First-principles data

| formula | system | theory | remark | E_ad (negative values indicate attraction to the surface) [eV] |
|---|---|---|---|---|
| Mn₂(CO)₁₀/α-cristobalite SiO₂(101), single-silanol density 4.9 nm⁻² | adsorbed without dissociation, 0.61/nm² | rev-vdW-DF2//r2SCAN+rVV10 | the same calculation in r2SCAN+rVV10 missed its lab check | -0.55 |